compound & system & method & remark & result \\
\hline
gaseous GaH3(NH3) & name: amminetrihydridogallium & CCSD(T)//ωB97X-D3(BJ) & not checked against measurements; the ion is at best metastable; a dipole-bound anion wouldn't show in this basis & electron affinity (adiabatic, anion in loosely held pieces) -0.32 eV \\
gaseous SiMeEt & name: ethyl(methyl)silicon & PBE0-D3(BJ)//ωB97X-D3(BJ) & this method's mean absolute error is over its lab check's limit & electron affinity (adiabatic) 0.60 eV \\
gaseous SO(OH)2 & name: sulfurous acid & PBE0-D3(BJ)//ωB97X-D3(BJ) & not checked against measurements & electron affinity (adiabatic, anion in loosely held pieces) 1.92 eV; VDE (anion optimizes to a loose complex of fragments) 2.33 eV \\
gaseous CH2FCCH2 & - & ωB97M-V//ωB97X-D3(BJ) & not checked against measurements & electron affinity (adiabatic, anion in loosely held pieces) 2.16 eV \\
gaseous Ti(NH2)2(NMe2) & name: diamido(dimethylamido)titanium & CCSD(T)//ωB97X-D3(BJ) & not checked against measurements; a ground state's spin is unsure; the ion is at best metastable & electron affinity (adiabatic) -0.05 eV; anion vertical detachment energy 0.29 eV \\
gaseous GaCl(dmp) & name: chloro(3-dimethylaminopropyl)gallium & ωB97M-V//ωB97X-D3(BJ) & not checked against measurements & electron affinity (adiabatic) 1.36 eV \\
gaseous In(acac) & name: (acetylacetonato)indium & B2GP-PLYP-D3(BJ)//ωB97X-D3(BJ) & not checked against measurements; the ion is at best metastable & electron affinity (adiabatic) -0.07 eV; anion vertical detachment energy 0.26 eV \\
gaseous CF3CH=CHF & name: (E)-1,3,3,3-tetrafluoropropene & PBE0-D3(BJ)//ωB97X-D3(BJ) & this method's mean absolute error is over its lab check's limit; the ion is at best metastable & electron affinity (adiabatic) -0.29 eV \\